Simulation summary

non-crystalline InGaZnO4, O atom (bonded to 1 In, 1 Ga and 2 Zn at 1.88 to 2.14 Å), pristine, quenched model 6 by LAK on r2SCAN geometries (remark: such values missed their lab check; a learned potential made the glass) -> ¹⁷O quadrupolar coupling constant C_Q 2.15 MHz